First-principles data

| crystal | system | theory | remark | result |
|---|---|---|---|---|
| the gas-phase reaction Ge(tBu)Cl3 → GeCl3 + tBu | - | PBE0-D3(BJ) | - | Ge-C distance to the leaving ligand in the reactant 1.963 Å; total Wiberg-Mayer bond order to the leaving ligand 0.81; relaxed force constant of the bond that breaks 224 N/m; Bader charge on the leaving ligand in the reactant -0.16 e; electronic dissociation energy to unrelaxed fragments 326 kJ/mol |
| the gas-phase reaction GeMe2(OMe)2 → GeMe(OMe)2 + Me | - | PBE0-D3(BJ) | - | Ge-C distance to the leaving ligand in the reactant 1.929 Å; total Wiberg-Mayer bond order to the leaving ligand 0.89; relaxed force constant of the bond that breaks 274 N/m; Bader charge on the leaving ligand in the reactant -0.35 e; electronic dissociation energy to unrelaxed fragments 382 kJ/mol |
| gas-phase reaction GeCl2(CO) → GeCl2 + CO | - | PBE0-D3(BJ) | a ligand is only loosely held | Ge-C distance to the leaving ligand in the reactant 2.658 Å; total Wiberg-Mayer bond order to the leaving ligand 0.27; Bader charge on the leaving ligand in the reactant 0.03 e; electronic dissociation energy to unrelaxed fragments 20 kJ/mol |
| gas-phase reaction GeCl3(dmp) → GeCl3 + dmp | dmp: 3-dimethylaminopropyl | PBE0-D3(BJ) | - | Ge-C distance to the leaving ligand in the reactant 1.944 Å; Ge-N distance to the leaving ligand in the reactant 2.891 Å; total Wiberg-Mayer bond order to the leaving ligand 0.96; relaxed force constant of the bond that breaks 246 N/m; Bader charge on the leaving ligand in the reactant -0.17 e; electronic dissociation energy to unrelaxed fragments 377 kJ/mol |
| gas-phase reaction Ge(CH2Ph)Cl3 → GeCl3 + CH2Ph | - | PBE0-D3(BJ) | - | Ge-C distance to the leaving ligand in the reactant 1.944 Å; total Wiberg-Mayer bond order to the leaving ligand 0.84; relaxed force constant of the bond that breaks 242 N/m; Bader charge on the leaving ligand in the reactant -0.22 e; electronic dissociation energy to unrelaxed fragments 322 kJ/mol |
| the gas-phase reaction GeMe3(dmp) → GeMe3 + dmp | dmp: 3-dimethylaminopropyl | PBE0-D3(BJ) | - | Ge-C distance to the leaving ligand in the reactant 1.963 Å; Ge-N distance to the leaving ligand in the reactant 3.880 Å; total Wiberg-Mayer bond order to the leaving ligand 0.89; relaxed force constant of the bond that breaks 246 N/m; Bader charge on the leaving ligand in the reactant -0.38 e; electronic dissociation energy to unrelaxed fragments 365 kJ/mol |
| gas-phase reaction Ge(tBu)4 → Ge(tBu)3 + tBu | - | PBE0-D3(BJ) | - | Ge-C distance to the leaving ligand in the reactant 2.036 Å; total Wiberg-Mayer bond order to the leaving ligand 0.84; relaxed force constant of the bond that breaks 184 N/m; Bader charge on the leaving ligand in the reactant -0.35 e; electronic dissociation energy to unrelaxed fragments 320 kJ/mol |